Simulation summary

| Crystal | Symmetry | Theory | V_zz(Ga) [×10²¹ V/m²] | Electric field gradient asymmetry η at the gallium nucleus | Ga quadrupolar coupling constant C_Q (absolute value) [MHz] | Frequency of the uppermost Ga NQR line [MHz] |
|---|---|---|---|---|---|---|
| tetragonal GaHfIrRh | I-4m2 | r2SCAN meta-GGA | 0.70 | 0.00 | 2.90 | 1.45 |